Calculated properties

Ta2Nb2C3 in C2/m
functional: Ziman's formula (on r2SCAN's electron-phonon coupling, with PBEsol's spin-orbit correction)
phonon-limited temperature coefficient of resistivity α (300 K): 0.427 % per K

Zr3PbN in Cmcm
functional: Ziman's formula (on r2SCAN's electron-phonon coupling, with PBEsol's spin-orbit correction)
phonon-limited temperature coefficient of resistivity α (300 K): 0.368 % per K

La10Sn4O3 in I4/mmm
functional: Ziman's formula (on r2SCAN's electron-phonon coupling, with PBEsol's spin-orbit correction)
phonon-limited temperature coefficient of resistivity α (300 K): 0.352 % per K

ScHfGaGe3 in Amm2
functional: Ziman's formula (on r2SCAN's electron-phonon coupling, with PBEsol's spin-orbit correction)
phonon-limited temperature coefficient of resistivity α (300 K): 0.361 % per K

ScZr2Sb in Cmcm
functional: Ziman's formula (on r2SCAN's electron-phonon coupling, with PBEsol's spin-orbit correction)
phonon-limited temperature coefficient of resistivity α (300 K): 0.358 % per K

YHfZr2N4 in R3m
functional: Ziman's formula (on r2SCAN's electron-phonon coupling, with PBEsol's spin-orbit correction)
phonon-limited temperature coefficient of resistivity α (300 K): 0.431 % per K

Zr5CSb3 in P63/mcm
functional: Ziman's formula (on r2SCAN's electron-phonon coupling, with PBEsol's spin-orbit correction)
phonon-limited temperature coefficient of resistivity α (300 K): 0.377 % per K

Ta2Si in Pnma, spin-orbit: if heavy
functional: Ziman's formula (on r2SCAN's electron-phonon coupling, with PBEsol's spin-orbit correction)
phonon-limited temperature coefficient of resistivity α (300 K): 0.369 % per K